A15 Cr3Ge, Pd on the Ge site, 25% Pd doping | TASK | DOS near EF (about ±0.4 eV) 0.757 states/eV per atom
hexagonal palladium silicide, Mn on the Si site (site 1 of 2), 16.7% Mn doping | optB88-vdW | DOS near EF (about ±0.4 eV) 0.342 states/eV per atom | spin polarisation in the vicinity of the Fermi level 6.57 % | cell spin magnetic moment 4.674 μB | maximum atom-resolved spin moment 4.116 μB
Zr3NbCu2 (P4/mmm), Sc on the Nb site, substitution level 1/4 | SG4 | DOS near EF (about ±0.4 eV) 1.058 states/eV per atom
HfMoCN (P31m), In on the Mo site (3-fold site), substitution level 1/9 | r2SCAN+SOC | DOS near EF (about ±0.4 eV) 0.305 states/eV per atom
Ba2CuZnO4 (P4/mmm), Sb on the Cu site, substitution level 1/4 | HSE12s | DOS near EF (about ±0.4 eV) 0.186 states/eV per atom
ZrTaNb4N6 (P3m1) | r2SCAN-L | DOS near EF (about ±0.4 eV) 0.252 states/eV per atom
Y2FePt3Ge4 (P-4m2), Pd on the Pt site (4-fold site), substitution level 1/12 | GGA-PBEsol | DOS near EF (about ±0.4 eV) 0.536 states/eV per atom
Nb4O5 (P42/nmc), Sb substituting for Nb, 1 in 16 | HSE (remark: doubtful: a missing or small moment may come from starting with too little spin, or none) | DOS near EF (about ±0.4 eV) 0.169 states/eV per atom
Au3Ag2 (P4/m), neutral interstitial Ag, 30-atom host supercell | r²SCAN | DOS near EF (about ±0.4 eV) 0.250 states/eV per atom
distrontium cuprate (Immm), Ta on the Cu site, substitution level 1/5 | r²SCAN | DOS near EF (about ±0.4 eV) 0.158 states/eV per atom
Mg2Y4MnCrB2 (I4/mmm) | HSE (remark: doubtful: the average over energy may be far from the value at the Fermi level itself, and can even change the other way) | DOS near EF (about ±0.4 eV) 0.502 states/eV per atom
Zr2TiPd5 (I4/mmm) | HISS | DOS near EF (about ±0.4 eV) 0.429 states/eV per atom